First-principles data

compound; symmetry; system; functional; remark; ΔH_f [eV per atom]
ZrPd2Al; P63/mmc; -; r2SCAN; -; -0.9
BaIrPtO6; P312; -; PBEsol; doubtful; -1.2
FeCo5Ge3; P63/mcm; -; PET-OMat-S (machine-learned potential); -; -0.1
InGaCuO4; R3m; -; rVV10; doubtful: it includes the strain energy of another functional's geometry; -1.5
In4TeS3; P21; -; PET-MAD-S 1.6 (machine-learned potential); -; -0.6
CsVN2; Fd-3m; -; PET-MAD-S 1.6 (machine-learned potential); -; -1.0
ZrTi5C4; P3m1; -; PET-OMAD-S (machine-learned potential); -; -0.7
Ir2NiCuAl2; P4mm; -; r2SCAN; -; -0.6
LaAg4Al2; I4/mmm; -; PBEsol; -; -0.3
HfZr4Hg; P4/mmm; -; rMS-RPBEl; -; -0.1
Lu2CuO4; I4/mmm; -; optB88-vdW; doubtful: it includes the strain energy of another functional's geometry; -2.9
ScTiMn4; P4/mmm; -; RPA@PBEsol; doubtful: it includes the strain energy of another functional's geometry; 0.0
Cu2HgSnS2Te2; C2; -; PET-OMat-S (machine-learned potential); -; -0.2
Zr2STe3; Pm; -; optPBE-vdW; doubtful: it includes the strain energy of another functional's geometry; -1.1
Fr3HBr2; P-3m1; -; r2SCAN+SOC; -; -1.4
CrHf2NbN4; C2/m; -; OFR2; doubtful: it includes the strain energy of another functional's geometry; -1.4
V4Ru3Co; P4/mmm; -; SevenNet-0 (machine-learned potential); -; -0.2
Ni2RhAl5; P2; -; SevenNet-l3i5 (machine-learned potential); -; -0.5
AlSr2NbO6; I4/mmm; P4/mmm chemical order, 100% hetero-pairs; r2SCAN+rVV10; doubtful: it includes the strain energy of another functional's geometry; -3.4
Ta4IrZn3; Pmmm; -; optB88-vdW; doubtful: it includes the strain energy of another functional's geometry; -0.2
Fe9Se8; Fm-3m; -; r2SCAN; doubtful: it includes the strain energy of another functional's geometry; -0.2
Nb2TaAl; P4/mmm; -; PBEsol; -; -0.2
PtZrSnSe6; P312; -; TM; doubtful: it includes the strain energy of another functional's geometry; -0.7
La4HfZrO10; Amm2; -; rMS-RPBEl; doubtful: it includes the strain energy of another functional's geometry; -3.3